DFT results

Crystal	Symmetry	Functional	Largest spin moment on one atom [μB]	experiment
MnFeAs	P-62m, #189	PBE	2.977	MnFeAs (P4/nmm): ordered moment = 3.6 μB (for Mn, neutron diffraction)